Calculated properties

α-cristobalite SiO2(101) with 4.9 single Si-OH groups per nm², reaction O-HfCl3* + H2O2 → O-HfCl2(OOH)* + HCl (co-reactant's ligand exchange; following O-H* + HfCl4 → O-HfCl3* + HCl; the grafted Hf is bonded to one O and one OH of the surface), slab model with a 1.63 nm² lateral cell by ωB97M-V//r2SCAN+rVV10 (remark: r2SCAN+rVV10 missed its lab check on barriers) => forward reaction barrier from the adsorbed state 1.10 eV, apparent activation energy (TS relative to the separated reactants) 0.15 eV, energy barrier of the reverse surface reaction, from adsorbed products 0.11 eV, overall energy barrier including desorption (largest rise from any state to a later one) 1.10 eV